Computed values

In₂Al₅As₄Bi₃ [R3m, No. 160], -1.6% [1-100] uniaxial strain | MACE-MPA-0 (machine-learned potential) (remark: without LO-TO splitting) | highest zone-center phonon 343 cm-1
TiCoAgCu [F-43m, No. 216] | MACE-MPA-0 (machine-learned potential) (remark: without LO-TO splitting) | highest zone-center phonon 217 cm-1
ScRh₂In [Fm-3m, No. 225] | HSE (remark: without LO-TO splitting) | highest zone-center phonon 238 cm-1
PbS2 [Pnnm] | PET-MAD-S 1.6 (machine-learned potential) (remark: without LO-TO splitting) | highest zone-center phonon 488 cm-1
ordered In₀.₅Ga₀.₅As₀.₂₅P₀.₅Sb₀.₂₅ [P2, No. 3], 1 GPa | r²SCAN (remark: without LO-TO splitting) | highest zone-center phonon 319 cm-1
CsKH2I4 [I422], on the lattice of CsRbH2I4 | GGA-PBEsol (remark: without LO-TO splitting) | highest zone-center phonon 888 cm-1
SrMgAg₅ [I-4m2, No. 119] | PET-OMAD-S (machine-learned potential) (remark: without LO-TO splitting) | highest zone-center phonon 276 cm-1
Li₂GaBO₄ [I-4, No. 82] | GGA-PBEsol (remark: without LO-TO splitting) | highest zone-center phonon 870 cm-1
Mn₂N [P6₃/mmc, No. 194], under biaxial strain of +1.2% in the (0001) plane | HSE (remark: without LO-TO splitting) | highest zone-center phonon 625 cm-1
NaLi₂BrI₂ [I4/mmm, No. 139], 4 GPa | r²SCAN (remark: without LO-TO splitting) | highest zone-center phonon 223 cm-1
wurtzite MgTe, 3 GPa | GGA-PBEsol (remark: without LO-TO splitting) | highest zone-center phonon 285 cm-1
Ta₅Nb [Cmmm, No. 65] | PET-OMat-S (machine-learned potential) (remark: without LO-TO splitting) | highest zone-center phonon 180 cm-1
Ge₂N₂O [Cmc2₁, No. 36] | r²SCAN (remark: without LO-TO splitting) | highest zone-center phonon 913 cm-1
Co2GaGe [Fm-3m], +1.5% biaxial strain in the (001) plane | HSE (remark: without LO-TO splitting) | highest zone-center phonon 214 cm-1
KHCl₂ [I4/mcm, No. 140] | r2SCAN+D3(BJ) (remark: without LO-TO splitting) | highest zone-center phonon 892 cm-1
LaGaIn₂O₆ [R-3, No. 148] | optPBE-vdW (remark: without LO-TO splitting) | highest zone-center phonon 563 cm-1